phosphorus atom replacing aluminum at the Σ3 [1-10](111) symmetric tilt grain boundary in NiAl of CsCl type, 1 solute atom per 0.57 nm² by PBEsol (remark: not checked against measurements) => solute binding energy at the most stable site relative to a substitutional site in bulk NiAl, negative if bound -0.52 eV